{"formula": "HCOOH* → HCO* + OH* over Ru(0001) precovered with acetylacetonate at 2.5 nm⁻²", "case": "1.59 nm² cell, acac: acetylacetonate", "xc": "rev-vdW-DF2", "remark": "this method missed its lab check on clean surfaces' barriers; an adsorbed state may be short-lived", "reverse activation energy relative to the separately adsorbed products [eV]": 0.92}
{"formula": "reaction Ir(MeCp)(chd)* → Ir(chd)* + (MeCp)* on Ir(111) precovered with 5.6 CO per nm²", "case": "1.61 nm² cell, chd: 1,3-cyclohexadiene", "xc": "RPBE//rev-vdW-DF2", "remark": "DFT didn't follow the whole path", "reverse activation energy relative to the separately adsorbed products [eV]": 2.75}
{"formula": "loss of one H atom from adsorbed HCOOH to the Mo(110) surface, leaving COOH* and H*, at a CO precoverage of 10.7 per nm²", "case": "1.12 nm² cell", "xc": "RPBE//rev-vdW-DF2", "remark": "the barrier may be too high, as the path starts above the reactants' lowest state", "reverse activation energy relative to the separately adsorbed products [eV]": 1.02, "transition-state energy relative to that on the clean surface, both referenced to the gas phase [eV]": 2.23}